Calculated properties

Q: What does transition-state theory on optB88-vdW//r2SCAN+rVV10 give for HfCl4 adsorbed on a full inhibitor layer of CF3C2H4SH (bound by CF3C2H4SH → C3H4SF3* + ½ H2; 5.7 per nm²) on clean Ru(0001) (1.57 nm² surface unit cell, gas-phase pressure of 10 Pa) (remark: not checked against measurements; with estimated vibrations)?
A: The log10 θ$_{eq}$ of the intact molecule at 250 °C, neglecting reactions is -9.3.

Q: What does r2SCAN+rVV10 give for (cyclopentadienyl)tris(dimethylamido)hafnium adsorbed on clean Cu(100) (1.01 nm² surface unit cell) (remark: crowded by its periodic images; the adsorbed molecule has a nearly broken bond)?
A: The molecular adsorption energy (negative if bound) is -1.89 eV.

Q: What does optB88-vdW//r2SCAN+rVV10 give for the reaction MoO2Cl2 → MoOCl2* + O* at a full inhibitor layer of butanethiol (bound by BuSH → C4H9S* + ½ H2; 6.1 per nm²) on bare W(110) (1.48 nm² cell) (remark: not checked against measurements; the inhibitors move aside, over an unknown barrier; the top may be a constrained point on the way into the layer)?
A: The transition-state energy relative to the separated reactants is 2.10 eV and the inhibitor-induced shift in transition-state energy (inhibited minus uninhibited surface, each at its best site) is 6.39 eV.

Task: estimate the r2SCAN+rVV10 result for the reaction Ru(acac)2(CO)2 → Ru(acac)(CO)2* + acac* (Ru(acac)2(CO)2 = bis(acetylacetonato)dicarbonylruthenium) on bare (100) face of TiN (1.78 nm² surface unit cell) (remark: this method missed its lab check on barriers; from a constrained structure, not a true saddle).
Answer: transition-state energy relative to the separated reactants 0.17 eV

Task: estimate the transition-state theory on HSE06-D3(BJ)//r2SCAN+rVV10 result for the reaction O-H* + HfCp(OMe)3 → O-Hf(OMe)3* + CpH (HfCp(OMe)3 = (cyclopentadienyl)trimethoxohafnium) at a full inhibitor layer of aniline (bound by aniline + OH* → C6H6N* + H2O; 4.2 per nm²) on amorphous HfO$_2$ with 6.7 OH/nm² (1.19 nm² surface unit cell, gas-phase pressure of 10 Pa) (remark: not checked against measurements; from a constrained structure, not a true saddle; one patch of a glass that a learned potential made; with estimated vibrations).
Answer: lg(k/s⁻¹) for the reaction starting from the adsorbed state, 250 °C -29.4

Task: estimate the ωB97M-V//r2SCAN+rVV10 result for dicobalt hexacarbonyl tert-butylacetylene adsorbed on a full inhibitor layer of (dimethylamino)trimethylsilane (bound by SiMe3(NMe2) + H* → SiC3H9* + C2H7N; 2.8 per nm²), less one molecule per cell, on amorphous SiO$_2$ with 4.1 OH/nm² (1.45 nm² surface unit cell) (remark: not checked against measurements; its electronic state is in doubt; one patch of a glass that a learned potential made; the slab has a lower form).
Answer: molecular adsorption energy (negative if bound) -0.94 eV

Task: estimate the transition-state theory on optB88-vdW//r2SCAN+rVV10 result for the reaction Ru(EtCp)* + H2 → RuH(EtCp)* + H* (with that H on an atom that held the fragment) on β-Si3N4(0001) with 6.0 OH and 6.0 NH per nm², carrying the product of O-H* + Ru(EtCp)(NC4H4) → O-Ru(EtCp)* + pyrrole (1.50 nm² surface unit cell, gas-phase pressure of 10 Pa) (remark: not checked against measurements; the slab has a lower form).
Answer: Arrhenius activation energy E$_a$ with the adsorbed state as initial state, T = 250 °C 1.06 eV, lg(k/s⁻¹) for the reaction starting from the adsorbed state, 250 °C 2.6, decadic logarithm of the reverse reaction rate constant, k in s⁻¹, at 250 °C 8.7 and log10 of the one-way (forward) rate per site in s⁻¹ at 250 °C, with no reverse reaction -3.4